Simulation summary

Co2Ni2Si3Ge in Pm, 1 + 1 superlattice / DFT-PBE / theoretical E_gap: 0.00 eV
PbZnO2 in P4mm / HSE06@PBE / theoretical E_gap: 2.85 eV
SnGeSe2 in Cmc21 / RPBE (remark: doubtful: the gap is so narrow that the bands may be crossed or inverted) / theoretical E_gap: 0.10 eV
K2PtSeS in Pmmm, 1 + 1 superlattice / HSE06@PBE / theoretical E_gap: 2.07 eV